clean Mo(110), band of the antisymmetric C-H stretch of CH3 bonded to Al and Mo (one mode per cell) at the reacting site after the step AlHMe2 → AlMe2* + H*, 1.1 nm² surface cell by rev-vdW-DF2 (remark: the product may have lower forms) → mean internuclear distance r of the bonds taking part in the stretch 1.104 Å